(110)-oriented NaBTeO<sub>5</sub> surface (C2/c, #15) by r2SCAN -> E<sub>vac</sub> − E<sub>VBM</sub> 6.35 eV
(0001)-oriented Tl<sub>4</sub>V<sub>2</sub>O<sub>7</sub> surface (P-3m1, #164) by r2SCAN -> E<sub>vac</sub> − E<sub>VBM</sub> 5.20 eV
(100)-oriented MgTiN<sub>2</sub> surface (Fd-3m, #227) by r2SCAN -> E<sub>vac</sub> − E<sub>VBM</sub> 4.37 eV
(100)-oriented Hf<sub>2</sub>(O<sub>2</sub>)(PO<sub>4</sub>)<sub>2</sub> surface (Cmce, #64) by r2SCAN -> E<sub>vac</sub> − E<sub>VBM</sub> 7.15 eV
(11-20)-oriented Be<sub>6</sub>BN<sub>4</sub> surface (P3m1, #156) by r2SCAN -> E<sub>vac</sub> − E<sub>VBM</sub> 3.22 eV
(102)-oriented RuOsTe<sub>4</sub> surface (P2<sub>1</sub>2<sub>1</sub>2, #18) by r2SCAN+rVV10 -> E<sub>vac</sub> − E<sub>VBM</sub> 4.76 eV
CaFe2Sb2(PO4)6 (R-3), (0001) surface by r2SCAN+U -> E<sub>vac</sub> − E<sub>VBM</sub> 8.29 eV
CsSrI3 (Cmcm), (130) surface by r2SCAN -> E<sub>vac</sub> − E<sub>VBM</sub> 5.83 eV
CaCu(PO4)(OH) (P212121), (100) surface by r2SCAN -> E<sub>vac</sub> − E<sub>VBM</sub> 6.00 eV
Ba2ThO4 (Pbam), (110) surface by r2SCAN -> E<sub>vac</sub> − E<sub>VBM</sub> 3.04 eV
Mg4Ni3O8 (Cmmm), (101) surface by r2SCAN -> E<sub>vac</sub> − E<sub>VBM</sub> 4.61 eV
(110)-oriented Cu<sub>2</sub>ZnSiS<sub>4</sub> surface (Cmcm, #63) by r2SCAN -> E<sub>vac</sub> − E<sub>VBM</sub> 5.08 eV
(110)-oriented CsCuTeS<sub>3</sub> surface (P2<sub>1</sub>3, #198) by r2SCAN+rVV10 -> E<sub>vac</sub> − E<sub>VBM</sub> 4.44 eV
(010)-oriented BiBeB<sub>3</sub>O<sub>7</sub> surface (Pc, #7) by r2SCAN -> E<sub>vac</sub> − E<sub>VBM</sub> 6.88 eV
(001)-oriented GdHfO<sub>2</sub>N surface (Pnma, #62) by r2SCAN -> E<sub>vac</sub> − E<sub>VBM</sub> 4.92 eV
(100)-oriented α-LaB<sub>3</sub>O<sub>6</sub> surface by r2SCAN -> E<sub>vac</sub> − E<sub>VBM</sub> 6.54 eV